{"formula": "Sr3Nb3Mo4S14F3", "sg": "P1", "case": "compare: mixture", "xc": "PBEsol against the same mixture relaxed again", "PBEsol decomposition energy ΔE_decomp (compound minus competing-phase mixture) [meV per atom]": 20}
{"formula": "ScCuSn", "sg": "F-43m", "xc": "DFT-r2SCAN", "heat of formation [eV per atom]": -0.60}